According to B3LYP, CaGa2Se2Te2 (Cccm) has a calculated minimum direct energy gap of 2.244 eV.
According to r2SCAN+D3(BJ), GeAs2S2Te2 (Pmm2) (at 0.5 GPa) has a calculated E_gap of 0.00 eV.
According to PET-OMat-S (machine-learned potential), LiLuNiSn (F-43m) has a formation enthalpy of -0.58 eV/atom.
At the r2SCAN level, SrMgZnF6 (P312) (+0.5% biaxial strain in the (0001) plane) shows a calculated E_gap of 6.08 eV.
At the MACE-MPA-0 (machine-learned potential) level, Na2TaNbO6 (R3) shows a lowest zone-center optical phonon frequency (negative if imaginary) of 89.28 cm-1.
At the evGW@r2SCAN level, Ba4Zr3Se10 (I4/mmm) shows a calculated E_gap of 0.78 eV.
At the HSE06+BSE level, SrHOCl (P6_3mc) shows a lowest direct exciton binding energy of 0.816 eV, a lowest optically allowed excitonic transition energy of 5.740 eV and a 589 nm refractive index with excitonic contributions included of 1.768.
At the PBEsol level, Cu3AgTiTe4 (I222) (-1.6% biaxial strain in the (001) plane) shows a calculated minimum direct energy gap of 1.087 eV.